1. TiS2 (P-3m1): PBE+D3(BJ) (remark: without LO-TO splitting) top optical phonon 383 cm-1